First-principles data

* gas-phase fragmentation of InClBr₂⁺ to Br⁺ and neutral InClBr: ωB97M-V//ωB97X-D3(BJ) (remark: not checked against measurements) energy change on dissociation at 0 K 4.50 eV
* dried amorphous SiO2, with strained, exposed Si and 1.4 free OH per nm², C atom (in C2F3O2; bonded to 3 F and C) of reacted CF3COOH (split into C2F3O2 (on Si) and H (on O)), coverage 0.69 per nm²: PBEsol ΔSCF on r2SCAN+rVV10 geometries (remark: not checked against measurements; one small patch, and a learned potential made the glass; the surface is metastable, as it has a lower form; other products may be lower) C 1s binding energy shift relative to C bonded to 3 F and C in gas-phase CF₃COOH -0.55 eV